Simulation summary

We ran r²SCAN on O4 Sn1 Zn2 [Cmmm] and found that its formation enthalpy is -1.68 eV per atom.
We ran LDA on Cd1 Mg1 S3 Zn1 [P63mc] and found that its formation enthalpy is -1.00 eV per atom.
We ran MACE-MPA-0 (machine-learned potential) on Br6 La1 Rb1 Tl2 [R3] and found that its formation enthalpy is -1.68 eV per atom.
When In1 Ni2 Pt2 Sc2 Zn1 [P-4m2] is calculated with PBEsol, the formation enthalpy is -0.69 eV per atom.
We ran optB88-vdW on Ag2 Cu1 Pd1 [I4/mmm] and found that its formation enthalpy is -0.02 eV per atom.
When Mo3 Pt1 Ti4 [Pmmm] is calculated with HSE06 (remark: doubtful: it includes the strain energy of another functional's geometry), the formation enthalpy is -0.34 eV per atom.
When S3 Se3 Sn2 Zr1 [P3m1] is calculated with rVV10, the formation enthalpy is -0.76 eV per atom.
We ran PBEsol on Cu1 Mg1 Pt1 Tl1 [F-43m] and found that its formation enthalpy is -0.18 eV per atom.
When Cl6 In1 Mg1 Rb1 [P312] is calculated with r²SCAN, the formation enthalpy is -1.88 eV per atom.
We ran GAM on CrCu4In [F-43m] and found that its formation enthalpy is 0.00 eV per atom.
We ran PBEsol on As1 Cs1 K1 Li4 P1 [Pmm2] and found that its formation enthalpy is -0.56 eV per atom.
We ran PET-OMAD-S (machine-learned potential) on Pb4 S3 Se1 [R3m] and found that its formation enthalpy is -0.40 eV per atom.
When MoV2N [P4/nmm] is calculated with PBEsol, the formation enthalpy is -0.43 eV per atom.
We ran r2SCAN+D3(BJ)-ATM on Cu2 O2 S2 Sc1 Y1 [P4mm] and found that its formation enthalpy is -2.22 eV per atom.
When Co2 Sb2 Ta1 V1 [P-4m2] is calculated with HSE06, the formation enthalpy is -0.23 eV per atom.
We ran r2SCAN+D3(BJ)-ATM on Pd2 Sn1 Ti1 [P4/mmm] and found that its formation enthalpy is -0.55 eV per atom.
When Ag2 Ba1 S2 Se2 Si1 [Fmm2] is calculated with PET-OMat-S+D3(BJ) (machine-learned potential), the formation enthalpy is -0.88 eV per atom.
When Au3 Ti1 [P4/mmm] is calculated with r²SCAN, the formation enthalpy is -0.29 eV per atom.
We ran TPSS on Mo2 N4 Ta1 W1 [Amm2] (remark: doubtful: it includes the strain energy of another functional's geometry) and found that its formation enthalpy is -0.50 eV per atom.
When Fe2 Na2 O1 S2 [I4/mmm] is calculated with PBEsol, the formation enthalpy is -0.81 eV per atom.
We ran optPBE-vdW on Ta3InB [Pm-3m] and found that its formation enthalpy is 0.07 eV per atom.
We ran SOGGA11 on Ce2Co2Si3Ge3 [C2] and found that its formation enthalpy is -0.60 eV per atom.
We ran LDA on Cu2 Ni1 Zn1 [P4/mmm] (remark: doubtful: it includes the strain energy of another functional's geometry) and found that its formation enthalpy is -0.14 eV per atom.
We ran BEEF-vdW on Bi1 Cd1 Ge1 P1 [I212121] and found that its formation enthalpy is 0.10 eV per atom.
We ran PET-OMat-S (machine-learned potential) on Co2 Mg3 Nb3 [P-62m] and found that its formation enthalpy is 0.08 eV per atom.
We ran r2SCAN+SOC on In3AlAs4 [Pmm2] and found that its formation enthalpy is -0.45 eV per atom.
We ran rSCAN on F6 Pb1 W1 [Fm-3m] and found that its formation enthalpy is -2.43 eV per atom.
Measurements on Si1 Zr2 (I4/mcm) find a formation enthalpy of -210 kJ/mol (298 K). We ran r²SCAN on Si1 Zr2 [I4/mcm] and found that its formation enthalpy is -0.84 eV per atom.
We ran MS-PBEl on Mo1 Si4 V1 [C2/m] (remark: doubtful: it includes the strain energy of another functional's geometry) and found that its formation enthalpy is -0.39 eV per atom.
When Li1 P1 Se4 Zn1 [I-4] is calculated with MACE-MPA-0 (machine-learned potential), the formation enthalpy is -0.51 eV per atom.
We ran r²SCAN on Cd1 S1 Te3 Zn3 [Amm2] and found that its formation enthalpy is -0.63 eV per atom.
We ran r²SCAN on C1 N4 Ta3 V2 [P-6m2] and found that its formation enthalpy is -1.09 eV per atom.